With r2SCAN+rVV10, from the Fermi surface, we obtain for MgIn$_4$N$_5$ (magnesium indium nitride) in I$\bar{4}$ a mean plasma energy ħω_p of 2.64 eV.